Substitutional carbon on the zinc site in sphalerite ZnTe (neutral) was studied in r²SCAN, where its off-centre shift of carbon relative to the lattice site equals 0.00 Å.